Computed values

bare Ru(0001) versus amorphous SiO2 with 4.1 OH per nm², initial uptake of MoCl5 after the inhibitor trimethoxy(propyl)silane (100 Pa; a layer with a one-molecule gap in each cell wherever it stays), precursor at 10 Pa by transition-state theory on r²SCAN+rVV10 (no better than guessing on published processes) (remark: this method missed its lab check on sticking probabilities; first steps on ideal surfaces, not a film's selectivity; one patch of a glass that a learned potential made; the slab has a lower form; this approach missed its lab check on selectivity; uptake on Ru(0001) may be too high; uptake on SiO2 may be too low) => log10 of the uptake rate on Ru(0001) over that on SiO2 (250 °C) 1.0, log10 of the uptake rate on Ru(0001) over that on SiO2 (400 °C) 1.8, log10 of the uptake rate on Ru(0001) over that on SiO2 (550 °C) 2.2